Er2O2(SO4) (C2/c)
functional: r2SCAN, Reuss's bound at 300 K
BR (300 K, r2SCAN): 133.7 GPa

MgSiAs2 (Pna21)
functional: r2SCAN, Reuss's bound at 300 K
BR (300 K, r2SCAN): 63.3 GPa